Calculated properties

formula, space group, method, calculated VBM–CBM gap [eV]
Cr1 O7 Sb1 Y2, No. 74, hybrid DFT (HSE06), 3.59